DFT results

We ran HSE06 on the (010) surface of Na2CN2 (space group C2/m) (ending in Na2CN2 over Na2CN2, from the bulk band edges) and found that its ionization potential is 5.08 eV.
We ran r2SCAN with HSE06 band edges on a Li-on-Ca substitution (Li_Ca) in Ca3In2Si3O12 (space group Ia-3d) (remark: further charges may be stable) and found that its (0/-) thermodynamic transition level above the valence band edge is 1.71 eV and its (0/-) thermodynamic transition level below the conduction band edge is 3.96 eV.
When the (111) surface of W3Mo (space group Fm-3m) (ending in Mo over W and, on the other side, ending in W over W and W) is calculated with r²SCAN, the average surface energy of the two slab faces is 3.63 J/m² and the mean tensile surface stress τ (in-plane average) is 2.2 N/m.
When a (100)-oriented surface of sulvanite-type Cu3NbSe4 (half a plane of Cu termination above 2 Se, from the bulk band edges) is calculated with r²SCAN, the ionization potential is 4.70 eV.